{"formula": "D024 TiPd3", "sg": "P63/mmc", "case": "Sn substituting for Ti (site 2 of 2), 1 in 12", "xc": "HISS", "density of states within about 0.4 eV of the Fermi level [states/eV per atom]": 0.222}
{"formula": "WMoCu2Al8", "sg": "#149", "case": "gallium at the aluminum position (next to 6 Al, 3 Cu and 3 W), 1 in 24", "xc": "DFT (r2SCAN)", "substitution energy [eV]": 0.28}
{"formula": "W6Ni7", "sg": "#166", "xc": "hybrid DFT (HSE06)", "remark": "doubtful: it includes the strain energy of another functional's geometry", "formation energy [eV/atom]": 0.17}
{"formula": "PtSTe", "sg": "#11", "case": "neutral platinum vacancy, 24-atom cell, from the pure elements", "xc": "hybrid DFT (HSE06)", "remark": "doubtful: it includes the strain energy of another functional's geometry", "formation energy [eV]": 2.62}
{"formula": "Cs3AuGe4 (100) surface", "sg": "#59", "case": "14.2 Å film", "xc": "HISS", "electron affinity [eV]": 1.82}
{"formula": "ordered CdS0.8Se0.2 (11-20) surface", "sg": "#166", "case": "3.8 Å film", "xc": "hybrid DFT (HSE06)", "calculated band gap [eV]": 1.88}
{"formula": "Ir7Zn", "sg": "Fm-3m", "case": "neutral Ir vacancy (next to 12 Ir), 32-atom cell", "xc": "DFT-PBEsol", "density of states within about 0.4 eV of the Fermi level [states/eV per atom]": 0.840}
{"formula": "MnRh5Se8", "sg": "I-4m2", "case": "neutral H interstitial, 28-atom cell", "xc": "PBEsol+DMFT", "largest lasting moment of a d shell in the paramagnet [μB]": 3.841, "largest instantaneous moment of a d shell [μB]": 3.971}
{"formula": "Ti7Nb3", "sg": "#12", "xc": "DFT-PBEsol", "remark": "without LO-TO splitting", "highest zone-center phonon frequency [cm-1]": 248}
{"formula": "Sn6Ge5Si", "sg": "#156", "case": "antimony at the tin position (site 4 of 6), 1 in 24", "xc": "DFT-PBEsol", "density of states within about 0.4 eV of the Fermi level [states/eV per atom]": 0.219}
{"formula": "Hf2Ti3Rh", "sg": "#166", "case": "neutral titanium-on-hafnium antisite, 24-atom cell", "xc": "DFT-PBEsol", "density of states within about 0.4 eV of the Fermi level [states/eV per atom]": 1.256}
{"formula": "CdSn5Se6", "sg": "C2/m", "case": "(010) surface, 18.8 Å film", "xc": "DFT (r2SCAN)", "ionization energy [eV]": 4.45}
{"formula": "Rb2MnF5", "sg": "#123", "xc": "CHGNet 0.3.0 (machine-learned potential)", "remark": "not the ground state", "volume [Å³/atom]": 20.1}
{"formula": "Ba2LaRuO6", "sg": "#2", "case": "hafnium at the lanthanum position, 1 in 4", "xc": "hybrid DFT (HSE06)", "remark": "not the ground state", "calculated widest gap near the Fermi level [eV]": 0.357, "calculated gap between filled and empty levels [eV]": 0.318, "net spin moment of the cell [μB]": 11, "largest spin moment on one atom [μB]": 2.165}
{"formula": "Ca2Pd3Bi", "sg": "#166", "case": "strontium at the calcium position, 6.25% Sr", "xc": "DFT-PBEsol", "density of states within about 0.4 eV of the Fermi level [states/eV per atom]": 0.460}
{"formula": "AgSn4Sb5 (110) surface", "sg": "#139", "case": "12.0 Å film", "xc": "r2SCAN+SOC", "work function [eV]": 4.56}
{"formula": "Ba2SnBi2", "sg": "#127", "xc": "PET-OMAD-S (machine-learned potential)", "remark": "without LO-TO splitting", "highest zone-center phonon frequency [cm-1]": 114}
{"formula": "HfPt3Se6Te2", "sg": "P3m1", "case": "Bi substituting for Se (site 2 of 6), 1 in 18", "xc": "HISS", "density of states within about 0.4 eV of the Fermi level [states/eV per atom]": 0.169}
{"formula": "Cs2OsO2F4", "sg": "#12", "xc": "DFT-PBEsol", "remark": "without LO-TO splitting", "highest zone-center phonon frequency [cm-1]": 927}
{"formula": "uranium nitride chloride (100) surface", "sg": "#129", "case": "7.6 Å film", "xc": "DFT (r2SCAN)", "remark": "doubtful: so small a gap may close between the k-points", "calculated band gap [eV]": 0.03}
{"formula": "Sc5SiS5", "sg": "#12", "case": "yttrium at the scandium position (site 1 of 3), 1 in 20", "xc": "hybrid DFT (HSE06)", "density of states within about 0.4 eV of the Fermi level [states/eV per atom]": 0.184}
{"formula": "TiNbPdZn", "sg": "#99", "case": "neutral palladium-on-niobium antisite, 32-atom cell", "xc": "r2SCAN+D3(BJ)", "remark": "doubtful: the average over energy may be far from the value at the Fermi level itself, and can even change the other way", "density of states within about 0.4 eV of the Fermi level [states/eV per atom]": 0.725}
{"formula": "Ga6Al2P3As5", "sg": "#6", "case": "neutral arsenic-on-aluminum antisite (site 2 of 2), 32-atom cell, from the pure elements", "xc": "PET-OMat-S (machine-learned potential)", "formation energy [eV]": 2.23}
{"formula": "SrCuGe (110) surface", "sg": "#109", "case": "6.1 Å film", "xc": "vdW-DF3-opt1", "remark": "doubtful: it includes the strain energy of another functional's geometry", "surface energy [J/m2]": 0.96}